| Compound | Case | Theory | Remark | Isotropic ¹¹⁵In hyperfine coupling a [MHz] | Axial ¹¹⁵In hyperfine coupling b (A∥ = a + 2b) [MHz] |
|---|---|---|---|---|---|
| bixbyite indium(III) oxide | scandium substitutional on indium (Sc(In)), charge +1, spin 1/2, on the In site with 6 O at a mean 2.19 Å, about C1 symmetry, nucleus: In with 6 O at 2.12 to 2.21 Å, 2.21 Å from the atom with the most spin | HSE06 | the isotropic part lacks core polarization | -130 | -3.65 |